OH-terminated amorphous SiO<sub>2</sub> (4.1 OH nm⁻²), reaction [C4H12NSi]* + Mo(cht)(CO)3 → [C4H12NSi]Mo(cht)(CO)2* + CO (Mo(cht)(CO)3 = tricarbonyl(cycloheptatriene)molybdenum) at a full inhibitor layer of bis(dimethylamino)dimethylsilane (bound by SiMe2(NMe2)2 + H* → SiC4H12N* + C2H7N; 2.1 per nm²), less one molecule per cell,, 1.45 nm² supercell, gas pressure 10 Pa by transition-state theory on rev-vdW-DF2//r2SCAN+rVV10 (remark: not checked against measurements; a lower path may exist; from a constrained structure, not a true saddle; one patch of a glass that a learned potential made; the constraint may raise the top; the reference layer relaxed to a lower form; the slab has a lower form; with estimated vibrations) -> log₁₀ of the net reaction rate per surface site (s⁻¹) at 150 °C, side reactions ignored -17.5, log₁₀ of the net reaction rate per surface site (s⁻¹) at 250 °C, side reactions ignored -14.4, log₁₀ of the net reaction rate per surface site (s⁻¹) at 350 °C, side reactions ignored -12.3